Compound  Space group  Functional  Remark  Magnetic moment [Bohr magnetons per atom]
Ca$_2$GeSbBr$_5$  P3m1  r2SCAN+rVV10  -  0.00
LiClO$_4$  Pnma  r²SCAN  -  0.00
LaBiO4  C2/c  r²SCAN  -  0.00
Ag2Ga2TeSe3  C2  HSE06+D3  -  0.00
NaCrSn$_2$Se$_6$  P-31m  r2SCAN+rVV10  -  0.00
Li$_2$W$_4$O$_{13}$  C2  r²SCAN  -  0.00
LiAg3Br4  Pm-3m  r2SCAN+rVV10  -  0.00
Ta$_2$NbN$_3$S$_3$  Pmmn  r²SCAN  -  0.00
MoB$_4$  P6$_3$/mmc  r²SCAN  -  0.00
hexagonal ZrP  -  GGA-PBEsol  -  0.00
SrMgGe  Pnma  r²SCAN  -  0.00
RhIrP  Pnma  r²SCAN  -  0.00
NaBa$_3$Ir$_4$  P6$_3$/mmc  r2SCAN+rVV10  -  0.00
chalcopyrite AgAlSe2  I-42d  HSE06  -  0.00
β-Ag$_2$CdI$_4$  I-42m  r2SCAN+rVV10  -  0.00
Ba$_2$ZrS$_4$  I4/mmm  r2SCAN+rVV10  -  0.00
Sr2CdWO6  P21/c  r²SCAN  -  0.00
CaPaPt2P2  P-3m1  r²SCAN  -  0.14
SrMg$_2$Au  Cmcm  r²SCAN  -  0.00
CsTlBr$_2$  Amm2  r2SCAN+rVV10  -  0.00
Ni$_3$Ga$_2$Al  P6/mmm  r²SCAN  -  0.00
RbMg$_2$Sb$_2$H  P3m1  GGA-PBE  -  0.00
Mg3N  P63/mmc  GGA-PBE  -  0.00
β-KBiS$_2$  -  r²SCAN  -  0.00
AcPt$_2$  P6/mmm  r²SCAN  the magnetic order is undecided  0.07
LuY$_2$C$_6$  I4/mmm  GGA-PBE  -  0.00
Nb2MoTe2  I4/mmm  vdW-DF-cx  -  0.00
Pb$_3$GeS$_4$  Pm-3m  r²SCAN  -  0.00
SrRh$_4$Ga$_6$  P-6m2  r²SCAN  -  0.00
Ti$_2$NbO$_2$N$_3$  Cmcm  GGA-PBEsol  -  0.00
MgHfZr  P-3m1  r²SCAN  -  0.00
Li$_2$ZnSiO$_4$  Pc  r2SCAN+rVV10  -  0.00